Simulation summary

B1 N1 (F-43m), interstitial nitrogen, M_tot = 2 μ_B at q = +1, M_tot = 1 μ_B at q = 0
functional: DFT (r2SCAN)
remark: such values missed their lab check
relaxation energy in charge state +1, from the equilibrium geometry of charge state 0: 0.64 eV
mean number of phonons emitted (Huang–Rhys factor) on relaxing in charge state +1 from the charge 0 geometry: 5.9
effective phonon energy at charge +1, +1/0 configuration coordinate: 97 meV
relaxation energy in charge state 0, from the equilibrium geometry of charge state +1: 0.65 eV
mean number of phonons emitted (Huang–Rhys factor) on relaxing in charge state 0 from the charge +1 geometry: 5.7
effective phonon energy at charge 0, +1/0 configuration coordinate: 103 meV

4H-SiC, magnesium–silicon defect pair (Mg_{Si}–Si_{C}), on the quasi-cubic site of C and the quasi-cubic site of Si, net spin 0 μB at charge 0 and 1 μB at charge -1
functional: DFT (r2SCAN)
remark: such values missed their lab check
relaxation energy in charge state 0, from the equilibrium geometry of charge state -1: 0.30 eV
mean number of phonons emitted (Huang–Rhys factor) on relaxing in charge state 0 from the charge -1 geometry: 6.1
effective phonon energy at charge 0, 0/-1 configuration coordinate: 40 meV
relaxation energy in charge state -1, from the equilibrium geometry of charge state 0: 0.33 eV
mean number of phonons emitted (Huang–Rhys factor) on relaxing in charge state -1 from the charge 0 geometry: 6.5
effective phonon energy at charge -1, 0/-1 configuration coordinate: 42 meV

zinc-blende GaAs, rhodium substituting for gallium, M_tot = 2 μ_B at q = 0, M_tot = 3 μ_B at q = -1
functional: DD-r2SCAN
remark: the spin is unsure; such values missed their lab check
relaxation energy in charge state 0, from the equilibrium geometry of charge state -1: 0.13 eV
mean number of phonons emitted (Huang–Rhys factor) on relaxing in charge state 0 from the charge -1 geometry: 8.7
effective phonon energy at charge 0, 0/-1 configuration coordinate: 14 meV
relaxation energy in charge state -1, from the equilibrium geometry of charge state 0: 0.14 eV
mean number of phonons emitted (Huang–Rhys factor) on relaxing in charge state -1 from the charge 0 geometry: 9.1
effective phonon energy at charge -1, 0/-1 configuration coordinate: 14 meV

wurtzite GaN (P63mc), arsenic–fluorine defect pair (As_{N}–F_{N}), M_tot = 1 μ_B at q = +1, M_tot = 0 μ_B at q = 0
functional: DD-r2SCAN
remark: one charge is never the lowest (negative U); such values missed their lab check
relaxation energy in charge state +1, from the equilibrium geometry of charge state 0: 1.00 eV
mean number of phonons emitted (Huang–Rhys factor) on relaxing in charge state +1 from the charge 0 geometry: 36
effective phonon energy at charge +1, +1/0 configuration coordinate: 25 meV
relaxation energy in charge state 0, from the equilibrium geometry of charge state +1: 1.09 eV
mean number of phonons emitted (Huang–Rhys factor) on relaxing in charge state 0 from the charge +1 geometry: 31
effective phonon energy at charge 0, +1/0 configuration coordinate: 32 meV